## hafnium dioxide (space group Pca2_1), vacant hafnium site paired with the hydrogen interstitial (Va_{Hf}–H_{i}), charge -1, C1 symmetry
PBEsol at r2SCAN's lattice results
length of the defect's H-O bond: 0.997 angstrom
d(H···O) from the defect H to the closest acceptor it faces: 1.925 angstrom
O–O bond length at the defect: 1.472 angstrom

## otherwise H-terminated Ge(110), reaction In(CH3)3(g) → In(CH3)2* + CH3* (dissociative adsorption) at two bonded surface atoms (bare Ge and bare Ge), 1.36 nm² cell
RPBE//r2SCAN+rVV10 results
remark: r2SCAN+rVV10 missed its lab check on barriers
forward reaction barrier from the adsorbed state: 0.26 eV
saddle-point energy relative to the separated reactants: 0.40 eV
reverse reaction barrier: 1.59 eV
overall activation energy, largest rise from any state to a later one: 0.40 eV